Relaxed structures from a DFT study of Si on Ga's site at the P core of the perfect 60° dislocation in GaP (F-43m)

They can include metastable forms and reference structures, such as a clean host or a free molecule. Learned potentials proposed many of the starting structures, and made any amorphous part.

The defect in the dipole's cell (Ga287P288Si, charge +1), relaxed in r2SCAN:
576
Lattice="18.2202 -18.9769 -0.8794 21.7806 18.9769 0.4988 0 0 15.4207" pbc="T T T"
P 23.85 -0.414 -0.227
P 22.122 -3.563 0.001
Ga 17.632 -2.769 -0.014
Ga 24.339 -2.757 0.005
P 20.068 -6.72 0.145
Ga 22.286 -5.932 0.125
P 15.481 -3.607 0.069
P 19.853 -16.206 0.191
Ga 15.505 -15.416 0.245
Ga 22.139 -15.407 0.192
P 22.297 -13.036 0.218
Ga 24.568 -12.276 0.236
Ga 17.865 -12.246 0.245
P 17.905 -9.884 0.246
P 24.621 -9.88 0.214
Ga 20.121 -9.087 0.204
P 26.88 -6.654 0.19
Ga 15.638 -5.963 0.207
P 29.166 -3.296 0.175
P 10.73 -0.646 0.248
P 15.651 -13.056 0.303
Ga 26.876 -9.079 0.253
Ga 29.133 -5.761 0.254
Ga 13.526 -9.121 0.359
P 13.47 -6.79 0.361
Ga 11.204 -2.952 0.383
P 11.329 -9.893 0.481
Ga 31.623 -2.634 0.469
Ga 9.112 -6.12 0.588
P 38.894 -0.418 0.635
P 6.89 -6.774 0.692
P 9.101 -3.822 0.709
P 32.249 -0.312 0.704
Ga 34.562 0.426 0.665
Ga 4.988 -2.75 0.838
P 35.063 2.761 0.804
Ga 33.121 6.77 0.923
P 5.535 -0.428 1.029
Ga 7.872 0.297 1.042
Ga 1.173 0.425 1.01
Ga 30.907 3.813 0.964
P 30.896 6.109 1.021
P 8.484 2.627 1.108
P 28.749 3.007 1.117
Ga 28.672 9.886 1.122
Ga 10.901 3.288 1.248
P 10.886 5.749 1.204
Ga 26.501 6.811 1.196
P 13.133 9.076 1.233
P 26.466 9.137 1.215
P 24.34 5.953 1.307
Ga 13.126 6.651 1.284
P 19.876 9.081 1.331
Ga 15.388 9.873 1.304
Ga 22.093 9.888 1.306
P 22.149 12.249 1.335
P 15.451 12.266 1.309
Ga 24.365 13.068 1.295
P 13.822 -0.468 1.45
P 15.636 2.735 1.423
Ga 17.854 3.551 1.444
Ga 24.467 3.603 1.365
P 17.697 5.917 1.361
Ga 19.917 6.716 1.356
Ga 17.723 13.034 1.351
P 17.918 15.404 1.412
P 24.539 15.425 1.373
Ga 20.205 16.215 1.419
P 22.317 2.754 1.453
Ga 16.02 0.388 1.57
P 20.527 -0.42 1.677
P 27.161 -0.339 1.702
Ga 22.698 0.408 1.662
P 18.762 -3.571 1.936
Ga 20.95 -2.768 1.899
P 25.574 -3.513 1.976
Ga 14.344 -2.833 1.96
Ga 27.829 -2.656 2.03
Ga 29.072 0.872 1.961
Ga 18.786 -15.402 2.127
Ga 21.191 -12.242 2.147
P 21.242 -9.871 2.134
Ga 23.482 -9.088 2.131
P 16.748 -6.74 2.134
P 23.448 -6.706 2.069
Ga 18.939 -5.933 2.065
Ga 25.685 -5.898 2.093
P 16.541 -16.229 2.16
P 18.951 -13.038 2.166
Ga 14.598 -12.239 2.244
P 27.999 -9.927 2.195
Ga 16.81 -9.094 2.18
P 30.266 -6.619 2.211
P 14.614 -9.898 2.273
Ga 12.376 -6.038 2.307
P 12.257 -3.711 2.298
Ga 10.228 -9.155 2.43
Ga 32.556 -5.887 2.351
P 32.714 -3.498 2.403
P 10.203 -6.847 2.488
Ga 35.064 -2.752 2.465
Ga 5.843 -5.969 2.644
P 35.574 -0.416 2.581
Ga 37.862 0.405 2.571
P 5.929 -3.63 2.745
Ga 8.137 -2.969 2.682
Ga 31.363 0.693 2.673
Ga 34.102 3.645 2.751
P 34.175 5.974 2.83
P 2.215 -0.396 2.928
P 31.9 2.965 2.861
P 8.751 -0.703 3.003
Ga 4.507 0.415 2.958
P 5.011 2.754 2.994
Ga 7.358 3.478 3.033
P 7.464 5.873 3.049
Ga 29.805 6.839 2.971
P 29.775 9.149 3.028
Ga 27.652 3.764 3.066
P 27.61 6.075 3.107
Ga 9.751 6.614 3.116
Ga 12.008 9.921 3.14
P 12.171 2.624 3.208
P 14.305 5.89 3.235
Ga 23.231 6.74 3.238
P 16.521 9.081 3.24
P 23.186 9.094 3.226
Ga 25.38 9.913 3.159
P 25.413 12.254 3.207
Ga 12.588 0.265 3.316
P 25.573 2.805 3.298
Ga 14.413 3.505 3.308
P 21.04 5.923 3.288
Ga 16.546 6.7 3.276
Ga 18.762 9.87 3.259
P 18.826 12.24 3.276
Ga 21.067 13.045 3.272
P 21.264 15.408 3.336
Ga 23.512 16.242 3.316
P 19.004 2.752 3.394
Ga 21.193 3.563 3.367
P 17.173 -0.424 3.554
P 23.85 -0.414 3.629
Ga 19.358 0.397 3.558
Ga 25.982 0.481 3.584
Ga 17.62 -2.765 3.837
P 15.468 -3.596 3.919
P 22.121 -3.563 3.857
Ga 24.338 -2.757 3.861
P 19.854 -16.206 4.046
Ga 22.14 -15.409 4.046
P 20.067 -6.719 4.002
P 26.881 -6.653 4.044
Ga 22.285 -5.932 3.981
P 29.166 -3.296 4.03
Ga 15.505 -15.416 4.101
P 22.298 -13.036 4.073
Ga 24.57 -12.276 4.091
Ga 17.866 -12.247 4.101
P 17.906 -9.884 4.103
P 24.621 -9.88 4.069
Ga 20.122 -9.086 4.06
Ga 26.877 -9.078 4.106
Ga 15.635 -5.951 4.057
Ga 29.133 -5.76 4.109
P 10.653 -0.662 4.118
P 15.651 -13.056 4.158
Ga 13.526 -9.121 4.214
P 13.471 -6.79 4.218
Ga 11.18 -2.927 4.248
P 11.329 -9.892 4.336
Ga 31.624 -2.634 4.324
Ga 9.105 -6.133 4.444
P 6.883 -6.783 4.548
P 38.897 -0.418 4.489
Ga 34.562 0.426 4.52
P 9.094 -3.844 4.564
P 32.249 -0.312 4.559
Ga 4.979 -2.748 4.698
P 35.063 2.761 4.659
Ga 30.907 3.813 4.819
Ga 33.12 6.771 4.777
P 5.518 -0.428 4.892
Ga 7.856 0.308 4.906
Ga 1.178 0.425 4.863
P 30.896 6.109 4.876
P 8.486 2.635 4.964
P 28.749 3.006 4.972
Ga 28.668 9.88 4.978
Ga 10.901 3.329 5.096
P 10.88 5.777 5.069
Ga 13.126 6.663 5.14
Ga 26.499 6.808 5.052
P 13.134 9.085 5.089
P 26.462 9.132 5.07
Ga 24.465 3.601 5.22
P 17.697 5.918 5.216
P 24.338 5.951 5.162
Ga 19.915 6.716 5.212
P 19.876 9.081 5.186
Ga 15.39 9.878 5.16
Ga 22.092 9.887 5.161
P 22.147 12.248 5.19
P 15.452 12.27 5.164
Ga 17.724 13.037 5.207
Ga 24.363 13.067 5.151
P 24.533 15.424 5.23
P 13.859 -0.505 5.333
P 15.624 2.733 5.27
P 22.315 2.753 5.308
Ga 17.84 3.55 5.297
P 17.92 15.405 5.266
Ga 20.207 16.216 5.274
Ga 16.008 0.378 5.445
P 20.517 -0.419 5.528
Ga 22.69 0.406 5.514
P 27.16 -0.339 5.558
P 18.755 -3.567 5.788
P 25.573 -3.514 5.832
Ga 14.343 -2.806 5.829
Ga 20.944 -2.766 5.754
Ga 29.071 0.871 5.818
P 23.447 -6.706 5.925
Ga 18.935 -5.929 5.92
Ga 25.686 -5.9 5.949
Ga 27.828 -2.656 5.886
P 16.542 -16.229 6.015
Ga 18.787 -15.402 5.982
P 18.952 -13.037 6.022
Ga 21.192 -12.242 6.001
P 21.242 -9.871 5.99
Ga 16.808 -9.089 6.034
Ga 23.483 -9.088 5.987
P 16.744 -6.734 5.987
Ga 14.598 -12.239 6.099
P 14.614 -9.898 6.127
P 27.998 -9.916 6.054
P 30.267 -6.616 6.067
P 12.257 -3.711 6.146
Ga 12.37 -6.032 6.16
Ga 32.557 -5.885 6.207
Ga 10.227 -9.158 6.286
P 10.201 -6.853 6.344
P 32.716 -3.497 6.259
Ga 35.065 -2.751 6.32
P 35.576 -0.415 6.436
Ga 37.865 0.405 6.426
Ga 5.843 -5.968 6.499
Ga 8.14 -2.969 6.531
Ga 31.363 0.693 6.529
P 5.93 -3.63 6.6
Ga 34.102 3.645 6.606
P 31.899 2.965 6.716
P 34.175 5.974 6.684
P 2.207 -0.396 6.787
Ga 4.496 0.415 6.817
Ga 29.804 6.837 6.827
P 8.761 -0.702 6.853
P 5.008 2.754 6.851
Ga 7.355 3.48 6.885
Ga 27.651 3.763 6.921
P 7.464 5.875 6.905
P 29.774 9.146 6.883
P 27.609 6.073 6.962
Ga 9.746 6.632 6.975
Ga 12.009 9.926 6.997
Ga 25.379 9.912 7.014
P 12.17 2.617 7.051
P 14.304 5.891 7.088
P 21.04 5.924 7.143
Ga 16.544 6.701 7.13
Ga 23.231 6.74 7.094
P 16.52 9.082 7.095
P 23.186 9.093 7.081
Ga 18.761 9.87 7.114
P 18.825 12.241 7.131
P 25.413 12.253 7.063
Ga 21.066 13.044 7.128
Ga 12.609 0.248 7.157
P 19.001 2.752 7.246
P 25.572 2.804 7.153
Ga 14.407 3.504 7.155
Ga 21.19 3.564 7.221
P 21.261 15.407 7.192
Ga 23.508 16.241 7.173
P 17.187 -0.422 7.419
Ga 19.364 0.398 7.42
Ga 25.977 0.479 7.439
P 23.843 -0.414 7.484
P 22.116 -3.562 7.712
Ga 17.617 -2.762 7.694
Ga 24.335 -2.757 7.715
Ga 22.283 -5.931 7.836
P 15.467 -3.598 7.777
P 19.853 -16.206 7.902
Ga 22.139 -15.408 7.9
P 22.298 -13.036 7.929
Ga 24.569 -12.275 7.945
P 24.621 -9.879 7.925
Ga 20.12 -9.085 7.914
P 20.064 -6.717 7.856
P 26.881 -6.653 7.902
Ga 15.633 -5.948 7.914
P 29.166 -3.296 7.886
Ga 15.505 -15.415 7.956
P 15.651 -13.055 8.013
Ga 17.865 -12.243 7.956
P 17.903 -9.88 7.958
Ga 26.877 -9.078 7.966
Ga 29.133 -5.76 7.966
P 10.661 -0.656 7.975
Ga 13.525 -9.12 8.069
P 13.47 -6.791 8.07
Ga 11.182 -2.926 8.093
P 11.329 -9.895 8.191
Ga 31.624 -2.634 8.18
Ga 9.104 -6.132 8.297
P 38.895 -0.418 8.346
P 6.883 -6.783 8.402
P 9.095 -3.842 8.416
P 32.25 -0.312 8.414
Ga 34.563 0.427 8.375
P 35.063 2.761 8.514
Ga 4.979 -2.749 8.552
Ga 33.121 6.769 8.633
P 5.519 -0.428 8.746
Ga 1.174 0.425 8.72
Ga 30.907 3.813 8.674
P 30.896 6.109 8.731
Ga 7.861 0.302 8.753
P 8.484 2.633 8.816
P 28.749 3.006 8.827
Ga 28.667 9.88 8.833
Ga 10.897 3.328 8.93
P 10.88 5.777 8.921
Ga 26.499 6.808 8.907
P 13.133 9.085 8.944
P 26.462 9.132 8.926
P 24.338 5.95 9.017
Ga 13.125 6.662 8.992
P 19.875 9.081 9.041
Ga 15.39 9.878 9.015
Ga 22.092 9.887 9.017
P 22.147 12.248 9.046
P 15.452 12.27 9.02
Ga 24.362 13.067 9.006
P 15.622 2.733 9.119
Ga 17.839 3.549 9.149
Ga 24.464 3.601 9.075
P 17.696 5.917 9.07
Ga 19.915 6.715 9.067
Ga 17.724 13.036 9.062
P 17.919 15.405 9.123
P 24.533 15.424 9.085
Ga 20.206 16.216 9.13
P 13.86 -0.506 9.215
P 22.315 2.752 9.162
Ga 16.009 0.378 9.3
P 20.516 -0.419 9.391
P 27.16 -0.339 9.411
Ga 22.689 0.406 9.373
P 18.753 -3.567 9.646
Ga 20.942 -2.766 9.611
P 25.573 -3.513 9.686
Ga 14.344 -2.804 9.685
Ga 27.828 -2.656 9.741
Ga 29.072 0.871 9.67
Ga 18.786 -15.402 9.837
P 21.241 -9.87 9.844
Ga 23.482 -9.088 9.842
P 16.74 -6.728 9.847
P 23.447 -6.706 9.779
Ga 18.933 -5.928 9.776
Ga 25.684 -5.898 9.805
P 16.541 -16.229 9.871
P 18.951 -13.037 9.876
Ga 21.191 -12.242 9.856
P 27.999 -9.927 9.914
Ga 16.806 -9.085 9.891
P 30.266 -6.62 9.924
Ga 14.598 -12.238 9.954
P 14.613 -9.897 9.983
Ga 12.37 -6.035 10.012
P 12.259 -3.715 9.993
Ga 10.227 -9.159 10.141
Ga 32.556 -5.887 10.063
P 32.715 -3.498 10.114
P 10.201 -6.853 10.197
Ga 35.064 -2.752 10.176
P 35.574 -0.416 10.292
Ga 37.863 0.405 10.282
Ga 5.843 -5.969 10.353
Ga 8.14 -2.972 10.382
Ga 31.363 0.693 10.384
P 5.93 -3.63 10.454
Ga 34.102 3.645 10.461
P 34.175 5.974 10.54
P 2.207 -0.396 10.643
P 31.899 2.965 10.571
P 8.758 -0.703 10.71
Ga 4.496 0.416 10.668
P 5.008 2.754 10.706
Ga 7.354 3.481 10.732
Ga 29.804 6.837 10.682
P 29.773 9.146 10.738
Ga 27.651 3.763 10.776
P 7.463 5.874 10.761
P 27.609 6.074 10.817
Ga 9.75 6.614 10.834
P 12.169 2.623 10.896
P 14.304 5.888 10.943
Ga 23.231 6.739 10.949
P 23.186 9.093 10.937
Ga 12.008 9.92 10.854
Ga 25.379 9.912 10.869
P 25.413 12.253 10.918
Ga 12.581 0.266 11.002
P 25.572 2.805 11.008
Ga 14.412 3.503 11.004
P 21.039 5.923 10.999
Ga 16.545 6.699 10.984
P 16.52 9.08 10.951
Ga 18.761 9.87 10.969
P 18.825 12.24 10.987
Ga 21.067 13.044 10.983
P 21.262 15.407 11.048
Ga 23.51 16.241 11.029
P 19.003 2.751 11.099
Ga 21.192 3.562 11.075
P 17.171 -0.424 11.283
P 23.849 -0.414 11.339
Ga 19.357 0.398 11.283
Ga 25.981 0.48 11.294
P 15.459 -3.582 11.644
P 22.12 -3.563 11.566
Ga 17.617 -2.763 11.553
Ga 24.337 -2.757 11.57
P 20.066 -6.719 11.71
Ga 22.284 -5.932 11.691
P 29.166 -3.296 11.741
P 19.853 -16.206 11.757
Ga 15.505 -15.415 11.811
Ga 22.139 -15.408 11.756
P 22.297 -13.036 11.784
Ga 24.568 -12.276 11.802
Ga 17.865 -12.245 11.81
P 17.905 -9.883 11.811
P 24.621 -9.88 11.78
Ga 20.121 -9.086 11.769
Ga 26.876 -9.078 11.82
P 26.88 -6.654 11.756
Ga 15.628 -5.94 11.775
Ga 29.133 -5.76 11.82
P 10.657 -0.664 11.83
P 15.651 -13.056 11.868
Ga 13.526 -9.12 11.924
P 13.468 -6.79 11.925
Ga 11.187 -2.934 11.934
P 11.329 -9.893 12.047
Ga 31.623 -2.634 12.035
Ga 9.107 -6.134 12.151
P 38.895 -0.418 12.201
Ga 34.562 0.427 12.231
P 6.885 -6.782 12.257
P 9.101 -3.843 12.266
P 32.248 -0.312 12.269
Ga 4.983 -2.75 12.407
P 35.063 2.761 12.37
Ga 30.907 3.813 12.529
Ga 33.121 6.771 12.488
P 5.514 -0.427 12.603
Ga 7.846 0.306 12.599
Ga 1.174 0.425 12.576
P 30.896 6.109 12.586
P 8.474 2.63 12.671
P 28.749 3.007 12.683
Ga 28.668 9.881 12.688
Ga 10.887 3.283 12.777
P 10.884 5.746 12.79
Ga 13.125 6.648 12.85
Ga 26.5 6.809 12.762
P 13.132 9.074 12.801
P 26.463 9.133 12.781
Ga 24.466 3.602 12.93
P 17.696 5.914 12.925
P 24.339 5.951 12.872
Ga 19.915 6.715 12.922
P 19.875 9.08 12.896
Ga 15.388 9.872 12.87
Ga 22.092 9.887 12.872
P 22.148 12.248 12.901
P 15.451 12.266 12.876
Ga 17.723 13.034 12.918
Ga 24.364 13.067 12.862
P 24.536 15.424 12.942
P 15.632 2.729 12.97
P 22.316 2.753 13.017
Ga 17.85 3.548 13.003
P 17.918 15.403 12.978
Ga 20.205 16.215 12.985
P 13.817 -0.479 13.133
P 20.525 -0.42 13.241
Ga 16.014 0.382 13.176
Ga 22.696 0.407 13.226
P 27.161 -0.339 13.267
P 18.76 -3.57 13.498
P 25.574 -3.513 13.541
Ga 20.949 -2.768 13.465
Ga 29.072 0.872 13.525
P 23.447 -6.707 13.634
Ga 18.937 -5.932 13.631
Ga 14.342 -2.813 13.567
Ga 27.829 -2.656 13.596
P 16.541 -16.229 13.726
Ga 18.786 -15.402 13.692
P 18.951 -13.038 13.731
Ga 21.191 -12.242 13.712
P 21.242 -9.871 13.699
Ga 16.808 -9.091 13.744
Ga 23.482 -9.089 13.697
P 16.745 -6.736 13.696
Ga 25.685 -5.898 13.659
Ga 14.598 -12.239 13.81
P 14.614 -9.898 13.838
P 27.998 -9.926 13.765
P 30.266 -6.62 13.778
P 12.253 -3.717 13.848
Ga 12.371 -6.041 13.869
Ga 32.556 -5.887 13.918
Ga 10.227 -9.158 13.997
P 32.714 -3.499 13.969
Ga 35.063 -2.752 14.031
P 10.2 -6.851 14.055
P 35.574 -0.416 14.147
Ga 37.862 0.405 14.137
Ga 5.852 -5.96 14.208
Ga 8.167 -2.956 14.231
Ga 31.363 0.693 14.239
P 5.95 -3.617 14.307
Ga 34.101 3.645 14.316
P 31.899 2.965 14.426
P 34.175 5.974 14.395
P 2.208 -0.396 14.499
Ga 4.496 0.417 14.528
Ga 29.805 6.838 14.537
P 8.805 -0.676 14.551
P 5.008 2.755 14.562
Ga 7.355 3.479 14.597
Ga 27.651 3.764 14.631
P 7.462 5.873 14.616
P 29.774 9.147 14.594
P 27.61 6.075 14.673
Ga 9.747 6.618 14.686
Ga 12.008 9.92 14.707
Ga 25.383 9.917 14.724
P 12.203 2.519 14.777
P 14.296 5.863 14.8
Ga 16.541 6.686 14.841
Ga 23.233 6.742 14.804
P 16.516 9.07 14.806
P 23.189 9.096 14.792
Ga 18.758 9.865 14.824
P 18.823 12.236 14.842
P 25.42 12.259 14.773
Ga 21.065 13.042 14.838
Si 12.64 0.229 14.934
P 25.573 2.805 14.864
Ga 14.441 3.475 14.87
Ga 21.195 3.565 14.931
P 21.041 5.925 14.854
P 21.261 15.406 14.903
Ga 23.509 16.241 14.883
P 19.006 2.752 14.957
P 17.199 -0.427 15.128
Ga 19.378 0.401 15.132
Ga 25.982 0.481 15.149
